Computed values

crystal; space group; case; functional; remark; result
Br4 Ni1 Zn1; Cmcm, no. 63; -; r2SCAN+rVV10; -; net magnetic moment μ 0.00 μ_B/atom
Ca2 I2 Sr1 Te2; R3̄m, no. 166; -; r²SCAN; -; ΔEf -1.93 eV/atom
AcI3; P21/m; -; r2SCAN+rVV10; -; "shear elastic modulus 8 GPa; Young's modulus 20 GPa"
Cu1 O6 Pd1 V1; P4̄2₁m, no. 113; -; r²SCAN; -; average volume per atom 10.0 Å3/atom
TaVC2; R-3m; -; r²SCAN; -; net magnetic moment μ 0.00 μ_B/atom
lutetium tritelluride; P2₁/c, no. 14; -; r2SCAN+rVV10; -; ΔEf -0.86 eV/atom
Ba2 Co1 O4; P2₁/c, no. 14; -; r2SCAN+U; -; ΔEf -2.26 eV/atom
Cu3 Nd3 Sb4; I4̄3d, no. 220; elements: metals; r2SCAN+rVV10; another defect is cheaper; formation energy of the most stable exchange antisite pair 5.57 eV